DFT results

| Compound | Space group | System | Functional | Remark | Result |
|---|---|---|---|---|---|
| hexagonal Ni6TiSiGe3 | P-6m2, No. 187 | - | r²SCAN-L | doubtful: it includes the strain energy of another functional's geometry | mixing enthalpy with respect to P-6m2 Ni6TiGe4 and P-6m2 Ni6TiSi4 -17.36 meV/atom |
| Sc2CoGa | Fm-3m | neutral Co vacancy, 32-atom cell | r²SCAN+rVV10 | not the ground state | DOS within ~0.4 eV of EF 0.483 states/eV per atom; DOS spin polarization near EF 6.34 %; total spin moment ms of the cell 7.449 μ_B; highest spin magnetic moment among all atomic sites 1.714 μ_B |